Calculated properties

crystal	case	theory	remark	vacuum level offset ΔE_vac (positive polar face minus negative polar face) [eV]
a free-standing (001) film of 6 cation layers cut from polar orthorhombic (Pca21) Hf0.5Zr0.5O2	polar axis c, Hf and Zr in alternate planes, 1×2 cell, with 1 × (F⁻ added on the positive face and O replaced by F on the negative face) per 53 Å² cell	r2SCAN+rVV10	not checked against measurements	0.39